We ran LAK on tetragonal lanthanum platinum borocarbide in I4/mmm, No. 139 (r²SCAN geometry) and found that its product of bulk resistivity and electron mean free path for current along a, with constant mean free path is 14.1 ×10⁻¹⁶ Ω m², its product of bulk resistivity and electron mean free path for current along c, with constant mean free path is 11.2 ×10⁻¹⁶ Ω m² and its ρλ product (constant mean free path, from the direction-averaged conductivity) is 13.0 ×10⁻¹⁶ Ω m².
When a C dangling bond (backed by three Si, a C adatom over a second-layer C) with added H near the interface of SiO2 on the polar faces of 4H-SiC (0.4 Å deep in amorphous SiO₂ measured from interface 1, SiO₂ on the (0001) Si face of 4H-SiC) is calculated with HSE06 (remark: one site in one model; one charge is only metastable; a lower structure may be missing; this method missed its lab check), the trap energy E_T − E_V for the +1/0 transition, with E_V of 4H-SiC is -0.14 eV.